DFT results

HfSe2 [P63/mmc]
functional: PET-OMat-S (machine-learned potential)
remark: doubtful: it includes the strain energy of another functional's geometry
ΔE vs. 1T structure: 179.6 meV atom⁻¹

CrSe2 [Pa-3]
functional: DFT (LDA)
remark: doubtful: it includes the strain energy of another functional's geometry
ΔE vs. 1T structure: 37.78 meV atom⁻¹

HfS2 [I-42d]
functional: revPBE
remark: doubtful: it includes the strain energy of another functional's geometry
ΔE vs. 1T structure: 280.5 meV atom⁻¹

MgCl2 [Cmcm]
functional: PET-MAD-S 1.6+D3(BJ) (machine-learned potential)
ΔE vs. 1T structure: 236.9 meV atom⁻¹